Calculated properties

compound & space group & system & functional & remark & result \\
\hline
MgZrZn & P4/nmm & +3.6% biaxial strain in the (001) plane & r²SCAN & without LO-TO splitting & highest zone-center phonon frequency 261 cm-1 \\
Gd$_{3}$ScO & Pm-3m, no. 221 & under biaxial strain of -1.2% in the (001) plane & GGA-PBEsol & not the ground state; without LO-TO splitting & highest zone-center phonon frequency 343 cm-1 \\
La2AsS & P4/mmm & - & AM05 & - & lowest optical phonon at the zone centre (negative if imaginary) 86.33 cm⁻¹ \\
Ti$_{4}$InC$_{2}$Se & P-6m2, no. 187 & - & GGA-PBEsol & - & volume 13.9 Å³/atom \\